MgAgZn4Al6 (space group C2/m)
functional: HSE06
enthalpy of formation: 0.03 eV atom⁻¹

Ta2VCo2Mo (space group C2/m)
functional: r2SCAN
enthalpy of formation: -0.07 eV atom⁻¹

MgCd6Se5Te2 (space group R3m)
functional: MACE-MPA-0 (machine-learned potential)
enthalpy of formation: -0.65 eV atom⁻¹

monoclinic Zr3SeS2H3Cl3 (space group Cm)
functional: rVV10
enthalpy of formation: -1.42 eV atom⁻¹

CaGeTeSe (space group P2/m)
functional: PET-MAD-S 1.6 (machine-learned potential)
enthalpy of formation: -1.01 eV atom⁻¹

tetragonal CdZn4Te4S (space group I-4)
functional: LDA
enthalpy of formation: -0.49 eV atom⁻¹

tetragonal CsNaLi2Te2 (space group P4mm)
functional: HSE06
enthalpy of formation: -1.14 eV atom⁻¹

trigonal Sn3Sb2 (space group P-3m1)
functional: WC
remark: doubtful: it includes the strain energy of another functional's geometry
enthalpy of formation: 0.06 eV atom⁻¹